Simulation summary

GGA-PBEsol run on Zr2CN (R-3m) finished: volume per atom = 12.3 Å³ per atom